First-principles data

gas-phase ion-pair formation e⁻ + Rh(iPr-amd)(C2H4) → Rh(iPr-amd)⁻ + C2H4⁺ + e⁻, iPr-amd: N,N'-diisopropylacetamidinato; ωB97M-V//ωB97X-D3(BJ) (remark: not checked against measurements; a ground state's spin is unsure); thermochemical threshold Eth(0 K): 11.76 eV
the gas-phase dissociative electron attachment e⁻ + Fe(CO)4(N2) → Fe(CO)4⁻ + N2; B2GP-PLYP-D3(BJ)//ωB97X-D3(BJ) (remark: not checked against measurements; the double hybrid and the other functionals disagree; spin-contaminated); thermochemical threshold Eth(0 K): -0.13 eV
gas-phase dissociative electron attachment e⁻ + Sc(OMe)3 → Sc(OMe)2 + OCH3⁻; CCSD(T)//ωB97X-D3(BJ) (remark: not checked against measurements); thermochemical threshold Eth(0 K): 3.48 eV
gas-phase dissociative ionization e⁻ + RhCp(vtms)(CO) → Rh(vtms)(CO) + Cp⁺ + 2 e⁻, vtms: vinyltrimethylsilane; ωB97M-V//ωB97X-D3(BJ) (remark: not checked against measurements); thermochemical threshold Eth(0 K): 11.77 eV
gas-phase dissociative ionization e⁻ + CoCp(PMe3) → CoCp + PMe3⁺ + 2 e⁻; PBE0-D3(BJ)//ωB97X-D3(BJ) (remark: not checked against measurements); thermochemical threshold Eth(0 K): 9.60 eV
gas-phase dissociative ionization e⁻ + W(CO)5(py) → W(CO)4(py)⁺ + CO + 2 e⁻, py: pyridine; ωB97M-V//ωB97X-D3(BJ) (remark: not checked against measurements; far from the other functionals); thermochemical threshold Eth(0 K): 8.45 eV
gas-phase dissociative ionization e⁻ + In(OH)(Me-amd)2 → In(Me-amd)2⁺ + OH + 2 e⁻, Me-amd: N,N'-dimethylacetamidinato; B2GP-PLYP-D3(BJ)//ωB97X-D3(BJ) (remark: not checked against measurements); thermochemical threshold Eth(0 K): 8.70 eV
gas-phase dissociative ionization e⁻ + GaMe(NHtBu) → GaMe⁺ + NHtBu + 2 e⁻; CCSD(T)//ωB97X-D3(BJ) (remark: not checked against measurements); thermochemical threshold Eth(0 K): 9.80 eV
gas-phase dissociative electron attachment e⁻ + SiCl3(hmds) → SiCl2(hmds)⁻ + Cl, hmds: bis(trimethylsilyl)amido; PBE0-D3(BJ)//ωB97X-D3(BJ) (remark: not checked against measurements); thermochemical threshold Eth(0 K): 2.36 eV
gas-phase ion-pair formation e⁻ + V(NtBu)H3 → VH3⁻ + NtBu⁺ (rearranged) + e⁻; B2GP-PLYP-D3(BJ)//ωB97X-D3(BJ) (remark: not checked against measurements; the double hybrid and the other functionals disagree); thermochemical threshold Eth(0 K): 9.78 eV
gas-phase ion-pair formation e⁻ + ScCl2(OSiMe3) → ScCl(OSiMe3)⁺ (rearranged) + Cl⁻ + e⁻; ωB97M-V//ωB97X-D3(BJ) (remark: not checked against measurements); thermochemical threshold Eth(0 K): 7.74 eV
gas-phase DEA pathway from In(SiCl₃)Cl₂ to the fragment anion SiCl₃⁻ and its neutral counterpart InCl₂; CCSD(T)//ωB97X-D3(BJ) (remark: not checked against measurements); thermochemical threshold Eth(0 K): -0.35 eV
gas-phase dissociative electron attachment e⁻ + SeH(NEt2) → SeH + NEt2⁻; CCSD(T)//ωB97X-D3(BJ) (remark: not checked against measurements); thermochemical threshold Eth(0 K): 1.30 eV
gas-phase dissociative ionization e⁻ + NiMe2(cod) → NiMe2 + cod⁺ + 2 e⁻, cod: 1,5-cyclooctadiene; ωB97M-V//ωB97X-D3(BJ) (remark: not checked against measurements; a ground state's spin is unsure); thermochemical threshold Eth(0 K): 9.95 eV
gas-phase dissociative electron attachment e⁻ + PMe2(SiMe3) → PMe2⁻ + SiMe3; ωB97M-V//ωB97X-D3(BJ) (remark: not checked against measurements); thermochemical threshold Eth(0 K): 2.53 eV
gas-phase dissociative ionization e⁻ + Ni(allyl)(hfac) → Ni(allyl) + hfac⁺ (rearranged) + 2 e⁻, hfac: hexafluoroacetylacetonato; PBE0-D3(BJ)//ωB97X-D3(BJ) (remark: not checked against measurements); thermochemical threshold Eth(0 K): 14.88 eV